Simulation summary

When O-site F in amorphous In-Ga mixed oxide ([In]:[Ga] = 1:5) (O site, d(Ga–O) = 1.87, 1.89 Å and d(In–O) = 2.13 Å in the defect-free cell) is calculated with DD-PBE0 (remark: a learned potential made the glass; not checked against measurements; one site in one model), the Fermi level, counted upwards from the conduction band minimum, at which the ion takes two electrons and parts into a neutral O vacancy and a distant ion (charge +1) is -0.05 eV. When the aqueous cleavage of the Si-O bond of Si(CH3)(OH)2-OSiH3 (a cluster model of a low-k organosilicate) by water (helped by acetic acid) (explicit solvation by 3 further H2O, 1 mol dm⁻³ etchant, by an associative mechanism) is calculated with ωB97M-V/C-PCM//B3LYP-D4 (remark: this method missed its lab check; the change with temperature is unreliable), the log10 of the Eyring rate constant per bond (s⁻¹) at 80 °C and 1 M etchant is -3.2. We ran r2SCAN with a full core hole on an O atom (neighbours Ga at 1.86 Å (which has 4 O), In at 2.11 Å (5 O), In at 2.14 Å (4 O)) in amorphous InGaZnO4 of low density (4.75 g/cm³) (defect-free, quenched sample 7, 1 eV broadening, energy scale calibrated to ZnO's measured peak) (remark: not checked against measurements; a learned potential made the glass) and found that its oxygen K-edge photoabsorption cross section at peak 1 of 2 is 0.92 Mb and its O K-edge absorption cross section at the 2nd of 2 peaks is 0.93 Mb. We ran rev-vdW-DF2//r2SCAN+rVV10 on the etch step *Al + *OH + HCl(g) + H2O(g) → *Al-Cl + H2O(g) + H2O(g) (HCl turning OH into H2O, with H2O as the proton's relay) on α-Al2O3(1-102) hydroxylated to 4.1 terminal OH and 4.1 bridging OH per nm² (1.22 nm² slab model) (remark: not checked against measurements; a better way to the gas may need less; the path is probably at a poor site) and found that its E_des (both gaseous products together) is 2.04 eV. We ran HISS on the C self-interstitial (C_i) in cubic diamond (carbon) (N↑ − N↓ equivalent to 1 μB at q = -1 and 0 μB at q = -2, higher-lying local minimum at q = -2) (remark: one charge would lose its carrier to a band; such values missed their lab check) and found that its vertical emission energy for radiative hole capture at charge state -2 is 6.00 eV. When Al-for-Si substitution at the commensurate interface of tetragonal MoSi2(110) with two-layer graphene (solute replacing Si at its most open site, area per solute 0.71 nm², 4:13 surface unit-cell matching, misorientation 13.9°, graphene ε = 2.1% / 1.8%) is calculated with r2SCAN+rVV10 (remark: not checked against measurements; an idealized interface, with no sites tried inside the graphene), the segregation energy relative to a substitutional site in bulk MoSi2 (negative = favorable segregation) is -0.27 eV. We ran DD-RSH-CAM on Pt at an interstitial site (Pt_i) in ordered Mg0.5Zn0.5O (space group Pmc2_1, no. 26) (atomically ordered alloy) (remark: this charge state isn't settled) and found that its shortest Pt–O bond length, q = +4 is 2.00 angstrom, its shortest Pt–O bond length, q = +2 is 1.96 angstrom, its shortest Pt–O bond length, q = +1 is 1.90 angstrom and its shortest Pt–O bond length, q = 0 is 1.97 angstrom. When H interstitial near the Si3N4–Si(001) interface (0.4 Å from interface 1 in a-Si3N4, bonded to 1 N for q = +1 and to 1 Si for q = -1) is calculated with r²SCAN (remark: one site in one model; one charge is only metastable; its rebonding leaves an atom further out short of a bond; its depth differs with its charge; the same calculation in HSE06 missed its lab check), the +1/0 CTL with respect to the VBM of Si is 1.26 eV.